| Formula | Space group | System | Theory | Remark | Result | lab value |
|---|---|---|---|---|---|---|
| NaAlP2O7 | P21/c | - | r2SCAN+rVV10 | - | density 2.94 g/cm³; energy above competing phases 25 meV/atom; cohesive energy 5.61 eV/atom | NaAlP2O7 (phase not stated): density = 3.103 g/cm³ (monoclinic, X-ray density) |
| Rh3InPb2 | P6/mmm | - | r2SCAN+rVV10 | - | volume 20.2 Å³ per atom | - |
| elpasolite-type K2LiFeF6 | - | - | r2SCAN+U, quasi-harmonic to first order | - | mean linear thermal expansion at 300 K by r2SCAN+U 32.6 10⁻⁶/K; mean Grüneisen parameter at 300 K by r2SCAN+U 1.78; thermal pressure coefficient at 300 K by r2SCAN+U 4.98 MPa/K | - |
| NiAs-type ScTe | P63/mmc | - | r2SCAN+rVV10 | - | share of sunlight that a flat surface absorbs 58 %; plasmonic quality −ε1/ε2 at 532 nm 0.00; reflectance at 532 nm 22 %; transmittance of daylight through a film 10 nm thick 63 % | - |
| Li3NbO4 | P-1 | - | r2SCAN+rVV10 | - | density 3.48 g/cm³; energy above competing phases 28 meV/atom | - |
| ScRu2Sn | Fm-3m, no. 225 | - | r²SCAN | - | density 9.33 g/cm³; energy above competing phases -46 meV/atom; states at Fermi level 0.90 per eV per atom | - |
| Ca2GeH2 | I4/mmm, no. 139 | - | r2SCAN+rVV10, harmonic | - | lowest optical phonon at Γ (negative if imaginary) by r2SCAN 124 cm⁻¹; highest phonon at Γ without the LO shift by r2SCAN 1123 cm⁻¹; lowest phonon among the waves that double the cell (negative if imaginary) by r2SCAN -116 cm⁻¹; most imaginary phonon (negative, or 0 if there is none) by r2SCAN -116 cm⁻¹; top of the phonon spectrum by r2SCAN 1181 cm⁻¹ | - |
| Pd2Cu2Zn3Sn2 | R-3m, no. 166 | wavelength: 800, thickness: 10 | PBEsol, from the optical spectrum | - | plasma energy of the free electrons 6.56 eV | - |
| Zn2PCl | I-42d, no. 122 | - | r²SCAN | - | change of the mean refractive index with pressure 9.56 10⁻³ per GPa; largest stress-optic coefficient 47.09 per TPa; largest acousto-optic figure of merit for longitudinal sound 9.32 10⁻¹⁵ s³/kg; largest Brillouin figure n⁷p²/ρv 334.4 10⁻⁹ m² s/kg | - |
| LaCoSi3 | I4mm, no. 107 | - | isotropic Eliashberg theory in PBEsol | - | superconducting temperature by isotropic Eliashberg theory 0.2 K | - |
| CaLa5Sn2 | I4/mmm, no. 139 | - | r²SCAN | - | density 6.29 g/cm³; energy above competing phases 37 meV/atom; cohesive energy 4.06 eV/atom; states at Fermi level 1.02 per eV per atom | - |
| BiSe2 | C2/m | - | r2SCAN with spin-orbit coupling | - | inversion energy by r2SCAN (negative if inverted) 0.55 eV | - |
| CaBiO2Br | Cmcm, no. 63 | - | G₀W₀@r2SCAN (with r2SCAN's spin-orbit coupling added) | - | computed least direct gap by G0W0 with spin-orbit coupling 4.93 eV; computed excess of the least direct gap over the band gap by G0W0 with spin-orbit coupling 0.12 eV | - |
| Sn2P2Se6 (tin selenohypodiphosphate) | P21/c, no. 14 | - | HSE | - | computed least direct gap 1.87 eV | band gap = 1.73 eV (single crystal) |
| Cs2Pb3Te3Cl2 | I4/mmm, no. 139 | - | r2SCAN+rVV10 | - | density 6.10 g/cm³; energy above competing phases 76 meV/atom; cohesive energy 3.25 eV/atom | - |
| Ba2SrSc2O6 | I4/mmm, no. 139 | - | r²SCAN | without LO-TO splitting | top optical phonon 619 cm⁻¹ | - |
| NiAs-type palladium monotelluride | - | - | GGA-PBE | - | density 8.80 g/cm³; energy above competing phases -17 meV/atom; cohesive energy 3.41 eV/atom; states at Fermi level 0.54 per eV per atom | density = 9.18 g/cm³ (kotulskite, nickeline type), cohesive energy = 626 kJ/mol (heats of formation) |
| AuSb8 | P-1, no. 2 | wavelength: 633, thickness: 10 | r2SCAN, for the best-conducting or the mean polarisation | - | energy of the lowest plasmon for the best-conducting or the mean polarisation 15.61 eV | - |
| LaTh2NiSi | Amm2, no. 38 | - | r²SCAN | - | largest atomic moment 0.17 μB; magnetisation 0.00 T; size of the spin polarisation at Fermi level 0.0 % | - |
| CaLaMg2 | Fm-3m, no. 225 | - | GGA-PBEsol | - | volume 30.1 Å³ per atom | - |
| RbS2 | C2, no. 5 | - | r2SCAN+rVV10 | - | energy of formation -0.79 eV per atom | - |
| Au3ScCl6 | R-3 | - | r2SCAN+rVV10 | - | volume 23.9 Å³ per atom | - |
| CaMgAg4 | Cmmm, no. 65 | - | GGA-PBEsol | - | resistivity at 300 K 7.9 μΩ cm | - |
| Pb2InSe2Cl | P3m1 | - | r2SCAN+rVV10 | - | density 6.70 g/cm³; energy above competing phases 64 meV/atom; cohesive energy 3.34 eV/atom | - |
| MgSnN2 (magnesium tin nitride) | Pmc21, no. 26 | - | the Wannier-Mott model (on r2SCAN's masses and permittivity) | - | radius of the exciton by the Wannier-Mott model 23.8 Å; binding energy of the exciton by the Wannier-Mott model 0.055 eV | - |
| LiMg2In2 | Cmcm, no. 63 | - | r²SCAN | - | energy of formation -0.21 eV per atom | - |
| LiSn | P2/m | - | r²SCAN | - | density 5.07 g/cm³; energy above competing phases -19 meV/atom; cohesive energy 2.75 eV/atom; states at Fermi level 0.26 per eV per atom | - |
| NaCa2YO4 | Pmmm, no. 47 | - | r2SCAN+rVV10 | - | net moment 0.00 μB per atom | - |
| LiLaGeSe4 | P21/m, no. 11 | - | GGA-PBEsol | - | net moment 0.00 μB per atom | - |
| Ba3Ir(CN)3 | P63/m | temperature: 300 | r²SCAN | - | share of the heat-carrying phonons' scattering that is by four-phonon collisions at 300 K by the Boltzmann equation in r2SCAN 26 %; free path beyond which half of the heat is carried at 300 K by the Boltzmann equation in r2SCAN 32.8 nm | - |
| Cu3ZnScTe4 | P-43m, no. 215 | - | r2SCAN+rVV10 | - | net moment 0.00 μB per atom | - |
| Sr3PdGa5 | P-62m, no. 189 | wavelength: 633, thickness: 10 | GGA-PBEsol | - | chroma C* 13; share of sunlight that a flat surface absorbs 38 %; transmittance of daylight through a film 10 nm thick 50 %; width of the hyperbolic range of photon energy 0.00 eV; contrast of the reflectance between polarisations at 633 nm 30 points; mean absorption of a small sphere in water from 400 to 700 nm 26.7 μm² per μm³ | - |